First-principles data

| Compound | System | Functional | Remark | Result |
|---|---|---|---|---|
| AlN(101̄0) surface with every topmost Al capped by one OH and every topmost N by one H | Al atom (bonded to 3 Cl, and to O of the surface) of intact adsorbed AlCl3, areal coverage of 1.08 per square nanometer | HSE06 ΔSCF on r2SCAN+rVV10 geometries | its lab check passed, but had no case like this; the surface is metastable, as it has a lower form; a bond of the surface opens | ΔBE(Al 2p3/2) vs. the substrate peak 0.64 eV |
| clean α-Al₂O₃(0001) | surface Al atom (bonded to 3 O, and to C of the adsorbate; 0.4 Å above the adsorbate-free surface's top heavy atom) beside intact adsorbed AlMeCl2, areal coverage of 0.73 per square nanometer | r2SCAN ΔSCF on r2SCAN+rVV10 geometries | its lab check passed, but had no case like this | ΔBE(Al 2p3/2) vs. the substrate peak 0.37 eV; initial-state contribution to the Al 2p3/2 core-level shift relative to the substrate peak 0.10 eV; final-state component of the Al 2p3/2 CLS (referenced to the substrate line) 0.27 eV |